First-principles data

1. B3 AlAs, H–O complex (H_i–O_As), charge 0, Cs symmetry, local vibrational mode: the 4th highest of 10 found about its light atoms: r2SCAN (remark: further local modes may be missing) KE(defect O)/KE(mode) 0.68, fraction of the mode's kinetic energy on an Al atom 1.88 Å from the defect's O (larger fraction of 2 such atoms) 0.10, kinetic energy distribution (KED) fraction for the more weakly contributing of 2 Al atoms located 1.88 Å from the defect O 0.10, KE(defect H)/KE(mode) 0.09, vibration angle of the defect's O atom from a ⟨110⟩ direction 0 degrees
2. beta-Si3N4, vacancy–C complex (VN–CN), charge 0, Cs symmetry, local vibrational mode: the only one, mainly a stretch of Si-C: r2SCAN KE(defect C)/KE(mode) 0.73, mode KE fraction on one Si (1.68 Å from defect C) 0.18, inclination to the c axis of the motion of the carbon atom in the defect 90 degrees
3. sinoite (Si2N2O), O–N complex (ON–NO), charge 0, C1 symmetry, local vibrational mode: the 2nd highest of 2, in a phonon gap: r2SCAN (remark: may lie within the host's longitudinal optical band) mode KE fraction on one Si (1.63 Å from defect N) 0.20, mode KE fraction on one Si (1.59 Å from defect N) 0.19, KE(defect O)/KE(mode) 0.14, KE(defect N)/KE(mode) 0.09, mode KE fraction on one Si (1.73 Å from defect O) 0.03
4. 4H-SiC, C–Sc complex (C_i–Sc_Si), 4H polytype, charge -1, Cs symmetry, local vibrational mode: the 3rd highest of 3, mostly of atoms other than the defect's C, in a phonon gap: r2SCAN fraction of the mode's kinetic energy on a nearby C atom 0.28, E_kin(atom)/E_kin(mode) for one C at 1.35 Å from the defect C 0.26, fraction of the mode's kinetic energy on a nearby Si atom 0.07, mode KE fraction on one Sc (2.10 Å from defect C) 0.06, KE(defect C)/KE(mode) 0.04